Cs5AtCl4 [I4/m]
functional: r2SCAN+rVV10 shifted to the HSE06 gap
direct absorption onset at α = 1 μm⁻¹: 5.03 eV
calculated onset–gap separation (E_onset − E_gap): 0.34 eV
direct absorption onset at α = 10 μm⁻¹: 5.71 eV
direct optical absorption coefficient α at λ = 589 nm: 0.00 per μm
maximum theoretical PV efficiency for a 0.5-micrometer-thick absorber (direct absorption only): 0.0 %

C₄H₁₂CuN₂O₆ [C2/c]
functional: r2SCAN+rVV10 shifted to the HSE06 gap
direct absorption onset at α = 1 μm⁻¹: 4.25 eV
calculated onset–gap separation (E_onset − E_gap): 0.03 eV
direct absorption onset at α = 10 μm⁻¹: 5.96 eV
direct optical absorption coefficient α at λ = 589 nm: 0.00 per μm
maximum theoretical PV efficiency for a 0.5-micrometer-thick absorber (direct absorption only): 0.0 %

LiNdTi₂O₆ [Pmc2₁]
functional: r2SCAN shifted to the HSE06 gap
remark: 4f levels left out
direct absorption onset at α = 1 μm⁻¹: 4.84 eV
calculated onset–gap separation (E_onset − E_gap): 0.12 eV
direct absorption onset at α = 10 μm⁻¹: 4.99 eV
direct optical absorption coefficient α at λ = 589 nm: 0.00 per μm
maximum theoretical PV efficiency for a 0.5-micrometer-thick absorber (direct absorption only): 0.0 %

K₅AgO₂Se [P4/mmm]
functional: r2SCAN+rVV10 shifted to the HSE06 gap
direct absorption onset at α = 1 μm⁻¹: 3.33 eV
calculated onset–gap separation (E_onset − E_gap): 0.49 eV
direct absorption onset at α = 10 μm⁻¹: 3.98 eV
direct optical absorption coefficient α at λ = 589 nm: 0.00 per μm
maximum theoretical PV efficiency for a 0.5-micrometer-thick absorber (direct absorption only): 2.1 %

Sr₂Al₂GeO₇ [P2₁]
functional: r2SCAN shifted to the HSE06 gap
direct absorption onset at α = 1 μm⁻¹: 5.67 eV
calculated onset–gap separation (E_onset − E_gap): 0.29 eV
direct absorption onset at α = 10 μm⁻¹: 6.82 eV
direct optical absorption coefficient α at λ = 589 nm: 0.00 per μm
maximum theoretical PV efficiency for a 0.5-micrometer-thick absorber (direct absorption only): 0.0 %

CsUTaO₆ [Imma]
functional: r2SCAN shifted to the HSE06 gap
direct absorption onset at α = 1 μm⁻¹: 4.17 eV
calculated onset–gap separation (E_onset − E_gap): 0.59 eV
direct absorption onset at α = 10 μm⁻¹: 4.42 eV
direct optical absorption coefficient α at λ = 589 nm: 0.00 per μm
maximum theoretical PV efficiency for a 0.5-micrometer-thick absorber (direct absorption only): 0.0 %

GaTa₂F₁₁ [Ibam]
functional: r2SCAN shifted to the HSE06 gap
direct absorption onset at α = 1 μm⁻¹: 4.64 eV
calculated onset–gap separation (E_onset − E_gap): 0.13 eV
direct absorption onset at α = 10 μm⁻¹: 4.87 eV
direct optical absorption coefficient α at λ = 589 nm: 0.00 per μm
maximum theoretical PV efficiency for a 0.5-micrometer-thick absorber (direct absorption only): 0.0 %

C₉H₆CoN₈O₂ [C2]
functional: r2SCAN+rVV10 shifted to the HSE06 gap
direct absorption onset at α = 1 μm⁻¹: 3.37 eV
calculated onset–gap separation (E_onset − E_gap): 0.06 eV
direct absorption onset at α = 10 μm⁻¹: 3.95 eV
direct optical absorption coefficient α at λ = 589 nm: 0.00 per μm
maximum theoretical PV efficiency for a 0.5-micrometer-thick absorber (direct absorption only): 0.9 %

Rb₃CmV₂O₈ [P3̄m1]
functional: r2SCAN shifted to the HSE06 gap
direct absorption onset at α = 1 μm⁻¹: 4.82 eV
calculated onset–gap separation (E_onset − E_gap): 0.22 eV
direct absorption onset at α = 10 μm⁻¹: 4.99 eV
direct optical absorption coefficient α at λ = 589 nm: 0.00 per μm
maximum theoretical PV efficiency for a 0.5-micrometer-thick absorber (direct absorption only): 0.0 %

NpSbBr6 [C2]
functional: r2SCAN+rVV10 shifted to the HSE06 gap
direct absorption onset at α = 1 μm⁻¹: 3.50 eV
calculated onset–gap separation (E_onset − E_gap): 0.32 eV
direct absorption onset at α = 10 μm⁻¹: 3.99 eV
direct optical absorption coefficient α at λ = 589 nm: 0.00 per μm
maximum theoretical PV efficiency for a 0.5-micrometer-thick absorber (direct absorption only): 1.3 %

C₁₂H₁₇ClFNO [P2₁]
functional: r2SCAN+rVV10 shifted to the HSE06 gap
direct absorption onset at α = 1 μm⁻¹: 5.21 eV
calculated onset–gap separation (E_onset − E_gap): 0.01 eV
direct absorption onset at α = 10 μm⁻¹: 5.21 eV
direct optical absorption coefficient α at λ = 589 nm: 0.00 per μm
maximum theoretical PV efficiency for a 0.5-micrometer-thick absorber (direct absorption only): 0.0 %

Hg(AsF₆)Br [P1]
functional: r2SCAN+rVV10 shifted to the HSE06 gap
direct absorption onset at α = 1 μm⁻¹: 3.50 eV
calculated onset–gap separation (E_onset − E_gap): 0.42 eV
direct absorption onset at α = 10 μm⁻¹: 3.82 eV
direct optical absorption coefficient α at λ = 589 nm: 0.00 per μm
maximum theoretical PV efficiency for a 0.5-micrometer-thick absorber (direct absorption only): 1.4 %

BaMo₃O₁₀ (barium trimolybdate) [P2₁/c]
functional: r2SCAN shifted to the HSE06 gap
direct absorption onset at α = 1 μm⁻¹: 3.96 eV
calculated onset–gap separation (E_onset − E_gap): 0.19 eV
direct absorption onset at α = 10 μm⁻¹: 4.52 eV
direct optical absorption coefficient α at λ = 589 nm: 0.00 per μm
maximum theoretical PV efficiency for a 0.5-micrometer-thick absorber (direct absorption only): 0.1 %

C₂H₁₂F₆N₂Si (bis(methylammonium) hexafluorosilicate) [C2/c]
functional: r2SCAN+rVV10 shifted to the HSE06 gap
direct absorption onset at α = 1 μm⁻¹: 9.75 eV
calculated onset–gap separation (E_onset − E_gap): 0.61 eV
direct absorption onset at α = 10 μm⁻¹: 10.29 eV
direct optical absorption coefficient α at λ = 589 nm: 0.00 per μm
maximum theoretical PV efficiency for a 0.5-micrometer-thick absorber (direct absorption only): 0.0 %

C₁₇H₁₈N₂O [P2₁]
functional: r2SCAN+rVV10 shifted to the HSE06 gap
direct absorption onset at α = 1 μm⁻¹: 5.06 eV
calculated onset–gap separation (E_onset − E_gap): 0.05 eV
direct absorption onset at α = 10 μm⁻¹: 5.38 eV
direct optical absorption coefficient α at λ = 589 nm: 0.00 per μm
maximum theoretical PV efficiency for a 0.5-micrometer-thick absorber (direct absorption only): 0.0 %

CaFeTi(PO₄)₃ [R3c]
functional: r2SCAN+U shifted to the HSE06 gap
direct absorption onset at α = 1 μm⁻¹: 4.25 eV
calculated onset–gap separation (E_onset − E_gap): 0.23 eV
direct absorption onset at α = 10 μm⁻¹: 4.36 eV
direct optical absorption coefficient α at λ = 589 nm: 0.00 per μm
maximum theoretical PV efficiency for a 0.5-micrometer-thick absorber (direct absorption only): 0.0 %

Cs₂Ag₃Br₅ [C2/m]
functional: r2SCAN+rVV10 shifted to the HSE06 gap
direct absorption onset at α = 1 μm⁻¹: 3.45 eV
calculated onset–gap separation (E_onset − E_gap): 0.29 eV
direct absorption onset at α = 10 μm⁻¹: 4.75 eV
direct optical absorption coefficient α at λ = 589 nm: 0.00 per μm
maximum theoretical PV efficiency for a 0.5-micrometer-thick absorber (direct absorption only): 1.4 %

Ba₂O(OH)₂ [C2/m]
functional: r2SCAN shifted to the HSE06 gap
direct absorption onset at α = 1 μm⁻¹: 4.70 eV
calculated onset–gap separation (E_onset − E_gap): 0.34 eV
direct absorption onset at α = 10 μm⁻¹: 5.65 eV
direct optical absorption coefficient α at λ = 589 nm: 0.00 per μm
maximum theoretical PV efficiency for a 0.5-micrometer-thick absorber (direct absorption only): 0.0 %

Mg₃Si₄O₁₀(O₂) [Cc]
functional: r2SCAN+rVV10 shifted to the HSE06 gap
direct absorption onset at α = 1 μm⁻¹: 5.66 eV
calculated onset–gap separation (E_onset − E_gap): 0.14 eV
direct absorption onset at α = 10 μm⁻¹: 8.94 eV
direct optical absorption coefficient α at λ = 589 nm: 0.00 per μm
maximum theoretical PV efficiency for a 0.5-micrometer-thick absorber (direct absorption only): 0.0 %

TiSn7O16 [Immm]
functional: r2SCAN shifted to the HSE06 gap
direct absorption onset at α = 1 μm⁻¹: 4.13 eV
calculated onset–gap separation (E_onset − E_gap): 0.74 eV
direct absorption onset at α = 10 μm⁻¹: 4.71 eV
direct optical absorption coefficient α at λ = 589 nm: 0.00 per μm
maximum theoretical PV efficiency for a 0.5-micrometer-thick absorber (direct absorption only): 0.0 %

MgCdI4 [R-3m]
functional: r2SCAN+rVV10 shifted to the HSE06 gap
direct absorption onset at α = 1 μm⁻¹: 4.14 eV
calculated onset–gap separation (E_onset − E_gap): 0.80 eV
direct absorption onset at α = 10 μm⁻¹: 4.44 eV
direct optical absorption coefficient α at λ = 589 nm: 0.00 per μm
maximum theoretical PV efficiency for a 0.5-micrometer-thick absorber (direct absorption only): 0.1 %

Fr2RbBr3 [P-3m1]
functional: r2SCAN+rVV10 shifted to the HSE06 gap
direct absorption onset at α = 1 μm⁻¹: 5.18 eV
calculated onset–gap separation (E_onset − E_gap): 0.03 eV
direct absorption onset at α = 10 μm⁻¹: 6.10 eV
direct optical absorption coefficient α at λ = 589 nm: 0.00 per μm
maximum theoretical PV efficiency for a 0.5-micrometer-thick absorber (direct absorption only): 0.0 %

NaAgRe₂O₈ [C2/m]
functional: r2SCAN+rVV10 shifted to the HSE06 gap
direct absorption onset at α = 1 μm⁻¹: 4.16 eV
calculated onset–gap separation (E_onset − E_gap): 0.17 eV
direct absorption onset at α = 10 μm⁻¹: 4.30 eV
direct optical absorption coefficient α at λ = 589 nm: 0.00 per μm
maximum theoretical PV efficiency for a 0.5-micrometer-thick absorber (direct absorption only): 0.0 %

Cs₂KV₃F₁₂ [P1̄]
functional: r2SCAN+U shifted to the HSE06 gap
direct absorption onset at α = 1 μm⁻¹: 3.34 eV
calculated onset–gap separation (E_onset − E_gap): 0.00 eV
direct absorption onset at α = 10 μm⁻¹: 3.49 eV
direct optical absorption coefficient α at λ = 589 nm: 0.00 per μm
maximum theoretical PV efficiency for a 0.5-micrometer-thick absorber (direct absorption only): 1.5 %